DFT results

At the HSE06 on r2SCAN geometries level, a Zn atom (bonded to 3 O; 1.56 Å from the defect) at an O vacancy (charge 0; the missing O was bonded to 1 In and 2 Zn; nearest metals Zn at 1.6 Å, In at 1.8 Å, Zn at 2.1 Å, Zn at 3.8 Å and In at 4.0 Å) in amorphous InGaZnO4 of low density (5.24 g/cm³) (remark: such values missed their lab check; a learned potential made the glass) shows a C_Q (e²qQ/h) of ⁶⁷Zn of 27.4 MHz.